* SnGe11 [Pm], P substituting for Ge (site 1 of 11), 1 in 44: optB86b-vdW (remark: doubtful: it includes the strain energy of another functional's geometry) substitutional energy 0.33 eV
* La3Pd2NiSn3 [P-62m], (10-10) surface, 19.7 Å film: SevenNet-0 (machine-learned potential) E$_{surf}$ 0.84 J/m2
* β′-MoO$_3$, point defect Mg$_{Mo}$ (site 1 of 2), 1 of 8 replaced: DFT-HSE06 theoretical largest eigenvalue gap in the neighborhood of the Fermi level 1.811 eV, theoretical energy gap between occupied and unoccupied states 1.811 eV, cell spin magnetic moment 4 Bohr magnetons, largest local magnetic moment (spin contribution) 1.570 Bohr magnetons; vs experimental value: undoped MoO3 (α): band gap = 3.0 eV (approximate, reported values vary from 2.7 to 3.2 eV)
* monoclinic Tl$_2$HgBr$_4$ [C2/m, No. 12], (100) surface, 11.8 Å slab: DFT-r2SCAN theoretical minimum direct band gap 2.313 eV
* orthorhombic La$_2$GeS$_5$ [Pbam, No. 55], (100) surface, 7.7 Å slab: DFT-PBEsol EA 5.37 eV
* orthorhombic perovskite CaHfS$_3$: HSEsol theoretical minimum direct band gap 2.196 eV
* tetragonal Yb$_2$PdPt$_5$ [I4/mmm, No. 139]: PET-OMat-S (machine-learned potential) G$_{VRH}$ 69.30 GPa, E$_{VRH}$ 182.7 GPa, max. Γ phonon freq. (computed cell) 170.6 cm⁻¹, ΔH$_{mix}$ relative to YbPt$_3$ (Pm$\bar{3}$m) and YbPd$_3$ (Pm$\bar{3}$m) -7.937 meV per atom, ν$_{VRH}$ 0.318, v$_L$ (polycrystal) 3.859 km/s
* Mg2Zn5O7 [Imm2], neutral Zn vacancy (site 3 of 3), 28-atom cell: MS-PBEl cell spin magnetic moment 2 Bohr magnetons, largest local magnetic moment (spin contribution) 0.342 Bohr magnetons
* rhombohedral MgCr$_3$Fe$_2$O$_8$ [R3m, No. 160]: DFT-r2SCAN (remark: doubtful: the run may have ended in a false, metastable or unconverged electronic or spin state) near-Fermi-level density of states (DOS, window half-width ≈ 0.4 eV) 0.414 states/eV per atom, spin polarisation in the vicinity of the Fermi level -4.07 %, largest local magnetic moment (spin contribution) 3.833 Bohr magnetons
* monoclinic Pd$_4$Cu$_3$In$_2$ [C2/m, No. 12]: r2SCAN+SOC near-Fermi-level density of states (DOS, window half-width ≈ 0.4 eV) 0.349 states/eV per atom
* Mg3MoN4 [C2/m], neutral Mg vacancy (site 2 of 2), 48-atom cell: DD-r2SCANH theoretical largest eigenvalue gap in the neighborhood of the Fermi level 2.088 eV, theoretical energy gap between occupied and unoccupied states 0.774 eV, cell spin magnetic moment 2 Bohr magnetons, largest local magnetic moment (spin contribution) 0.522 Bohr magnetons
* rhombohedral InGa$_2$Al$_4$N$_7$ [R3m, No. 160], point defect V$_{Ga}^{0}$ (site 1 of 2), supercell size: 42 atoms: DFT-HSE06 theoretical energy gap between occupied and unoccupied states 0.775 eV, cell spin magnetic moment 3 Bohr magnetons, largest local magnetic moment (spin contribution) 0.597 Bohr magnetons
* rhombohedral Sr$_3$Ta$_2$O$_8$ [R$\bar{3}$m, No. 166]: DFT-r2SCAN enthalpy of formation -3.24 eV atom⁻¹
* TaRh [P4/nmm], Sn substituting for Ta, 1 in 16: PET-OMat-S (machine-learned potential) substitutional energy 0.99 eV
* tetragonal LaPd$_4$In$_2$ [I4/mmm, No. 139]: PET-OMat-S (machine-learned potential) bulk elastic modulus 101 GPa
* hexagonal Gd$_2$Ni$_{12}$As$_7$ [P$\bar{6}$, No. 174], point defect Lu$_{Gd}$ (15-fold site), 1 of 4 replaced: DFT-r2SCAN near-Fermi-level density of states (DOS, window half-width ≈ 0.4 eV) 0.560 states/eV per atom, spin polarisation in the vicinity of the Fermi level -3.57 %, cell spin magnetic moment 21.64 Bohr magnetons, largest local magnetic moment (spin contribution) 7.109 Bohr magnetons
* Ir3Ni4 [I4/mmm]: DFT-r2SCAN near-Fermi-level density of states (DOS, window half-width ≈ 0.4 eV) 1.409 states/eV per atom
* Cs3TlCd2Ti2O8 [P-4]: DFT-HSE06 theoretical bandgap energy 4.09 eV
* monoclinic ordered ZnS$_{0.5}$Se$_{0.5}$ [Pm, No. 6], point defect N$_{Se}$ (site 2 of 4), 1 of 8 replaced: r2SCAN+rVV10 substitutional energy 3.05 eV
* orthorhombic InSn [Pmmn, No. 59], (001) surface, 6.7 Å slab: DFT-HSE06 (remark: doubtful: it includes the strain energy of another functional's geometry) E$_{surf}$ 0.24 J/m2
* trigonal Ir$_2$Cu$_3$Al$_3$ [P3m1, No. 156]: DFT-r2SCAN near-Fermi-level density of states (DOS, window half-width ≈ 0.2 eV) 0.310 states/eV per atom
* orthorhombic CuC$_2$N$_3$ [Cmcm, No. 63], point defect Al$_{C}$, 1 of 12 replaced: HSE06+D3 theoretical largest eigenvalue gap in the neighborhood of the Fermi level 1.835 eV, cell spin magnetic moment 1 Bohr magnetons, largest local magnetic moment (spin contribution) 0.275 Bohr magnetons
* monoclinic TlAuI$_6$ [C2/m, No. 12], (100) surface, 14.7 Å slab: DFT-r2SCAN theoretical bandgap energy 0.95 eV
* Mg2Cd4S4TeSe [Cm]: DFT-HSE06 cell volume per atom 26.7 Å3/atom